DFT results

## Ba2WO3F4 (Cc)
GW (G0W0 from r2SCAN) results
theoretical band gap: 6.28 eV